Crystal	Space group	Case	Theory	Remark	Result
Ti6C5N	No. 164	keeping the Zr6C5N lattice	vdW-DF-cx	-	average DOS within approximately ±0.4 eV of the Fermi level 0.247 states/eV per atom
Zr3HfO8	No. 25	uniaxially strained by -1.5% along [100]	PBEsol	-	strain energy per atom 1.971 meV atom⁻¹; axial stress under uniaxial loading (tensile positive) -3.683 GPa
ZrHf2TiSe8	No. 21	-	PBEsol	doubtful: it includes the strain energy of another functional's geometry	enthalpy of formation -1.1 eV atom⁻¹
HfPtS2Se2	No. 6	-3% axial strain along [010] at fixed cross-section	PBEsol	-	calculated direct band gap 0.449 eV